Simulation summary

* RhCo3Si8 (space group Pm-3m, no. 221): r2SCAN average volume per atom 13.1 Å^3/atom
* AlIn3PAs3 (space group Cm): HSE06 theoretical energy band gap 0.00 eV
* ordered InP0.75As0.25 (space group P3m1, no. 156), under uniaxial strain of +2.4% in the [0001] direction: HSE06 theoretical minimum direct band gap 0.832 eV, strain energy 5.414 meV per atom, σ (uniaxial, tension positive) 2.741 GPa
* Ga2Ni2MgLa (space group P-3m1, no. 164), at 6 GPa: r2SCAN density of states within about 0.2 eV of the Fermi energy 0.543 states/eV per atom